Simulation summary

amorphous Al33Si31Hf24Mg12 oxide | r2SCAN+rVV10 (remark: a learned potential made the glass) | harmonic specific heat at 100 K 0.177 kJ/(kg K) | harmonic specific heat at 150 K 0.281 kJ/(kg K) | harmonic specific heat at 200 K 0.368 kJ/(kg K) | harmonic specific heat at 250 K 0.438 kJ/(kg K) | harmonic specific heat at 300 K 0.494 kJ/(kg K) | harmonic specific heat at 400 K 0.572 kJ/(kg K)
a-Zn-Sn-Si-O (cation ratio Zn:Sn:Si = 53:30:17) | r2SCAN+rVV10 (remark: a learned potential made the glass) | harmonic specific heat at 500 K 0.550 kJ/(kg K) | harmonic specific heat at 600 K 0.570 kJ/(kg K)
a-Si-B-O (cation ratio Si:B = 73:27) | r2SCAN+rVV10 (remark: a learned potential made the glass; the cells have voids) | harmonic specific heat at 500 K 1.02 kJ/(kg K) | harmonic specific heat at 600 K 1.09 kJ/(kg K)
amorphous Si69Ca31 oxynitride with 52% N | r2SCAN+rVV10 (remark: a learned potential made the glass) | harmonic specific heat at 500 K 0.912 kJ/(kg K) | harmonic specific heat at 600 K 0.966 kJ/(kg K)
a-Si25.7Mg8.6B3O59.7N3.1 | r2SCAN+rVV10 (remark: a learned potential made the glass) | harmonic specific heat at 500 K 1.01 kJ/(kg K) | harmonic specific heat at 600 K 1.07 kJ/(kg K)
cobalt-iron-tantalum-zirconium metallic glass (44 at.% Co, 38 at.% Fe, 11 at.% Ta and 7 at.% Zr) | r2SCAN meta-GGA (remark: a learned potential made the glass; some cells are partly ordered) | harmonic specific heat at 100 K 0.199 kJ/(kg K) | harmonic specific heat at 150 K 0.260 kJ/(kg K) | harmonic specific heat at 200 K 0.289 kJ/(kg K) | harmonic specific heat at 250 K 0.305 kJ/(kg K) | harmonic specific heat at 300 K 0.315 kJ/(kg K) | harmonic specific heat at 400 K 0.325 kJ/(kg K)
amorphous Si78B13Al9 oxynitride with 71% N | r2SCAN+rVV10 (remark: a learned potential made the glass) | harmonic specific heat at 500 K 0.990 kJ/(kg K) | harmonic specific heat at 600 K 1.06 kJ/(kg K)
amorphous Ge78Pb22 oxide | r2SCAN+rVV10 (remark: a learned potential made the glass) | harmonic specific heat at 100 K 0.184 kJ/(kg K) | harmonic specific heat at 150 K 0.255 kJ/(kg K) | harmonic specific heat at 200 K 0.310 kJ/(kg K) | harmonic specific heat at 250 K 0.352 kJ/(kg K) | harmonic specific heat at 300 K 0.386 kJ/(kg K) | harmonic specific heat at 400 K 0.433 kJ/(kg K)
a-IGTO (Sn:In:Ga = 47:40:13) | r2SCAN+rVV10 (remark: a learned potential made the glass) | harmonic specific heat at 100 K 0.163 kJ/(kg K) | harmonic specific heat at 150 K 0.240 kJ/(kg K) | harmonic specific heat at 200 K 0.300 kJ/(kg K) | harmonic specific heat at 250 K 0.345 kJ/(kg K) | harmonic specific heat at 300 K 0.377 kJ/(kg K) | harmonic specific heat at 400 K 0.419 kJ/(kg K)
a-Hf-La-Al-Ba-O (cation ratio Hf:La:Al:Ba = 37:31:25:7) | r2SCAN+rVV10 (remark: a learned potential made the glass) | harmonic specific heat at 100 K 0.149 kJ/(kg K) | harmonic specific heat at 150 K 0.216 kJ/(kg K) | harmonic specific heat at 200 K 0.267 kJ/(kg K) | harmonic specific heat at 250 K 0.306 kJ/(kg K) | harmonic specific heat at 300 K 0.334 kJ/(kg K) | harmonic specific heat at 400 K 0.370 kJ/(kg K)
amorphous Si55K23Mg22 oxide | r2SCAN+rVV10 (remark: a learned potential made the glass) | harmonic specific heat at 500 K 0.950 kJ/(kg K) | harmonic specific heat at 600 K 1.00 kJ/(kg K)
a-Si0.457C0.543:H (30 at.% H, 2.002 g/cm3) | r2SCAN+rVV10 (remark: a learned potential made the glass) | harmonic specific heat at 100 K 0.198 kJ/(kg K) | harmonic specific heat at 150 K 0.380 kJ/(kg K) | harmonic specific heat at 200 K 0.560 kJ/(kg K) | harmonic specific heat at 250 K 0.726 kJ/(kg K) | harmonic specific heat at 300 K 0.869 kJ/(kg K) | harmonic specific heat at 400 K 1.09 kJ/(kg K)